r²SCAN predicts that Na3Ba2N (P-3m1) has a formation energy from the elements of -0.29 eV atom⁻¹.
GGA-PBEsol predicts that InHg3S4 (I-42m) has a formation energy from the elements of -0.23 eV atom⁻¹.
r²SCAN predicts that TiAlYBaO6 (Pc) has a formation energy from the elements of -3.44 eV atom⁻¹.
r²SCAN+rVV10 gives nitrosonium tetrafluoroborate (P212121) a formation energy from the elements of -2.07 eV atom⁻¹.
r²SCAN predicts that SrNi9 (P-3) has a formation energy from the elements of 0.03 eV atom⁻¹.
GGA-PBEsol gives PdZr2Hf (Cmcm) a formation energy from the elements of -0.35 eV atom⁻¹.
r²SCAN predicts that potassium calcium iodide (R3c) has a formation energy from the elements of -1.78 eV atom⁻¹.
optB86b-vdW gives In3Te4 (R-3m) a formation energy from the elements of -0.21 eV atom⁻¹.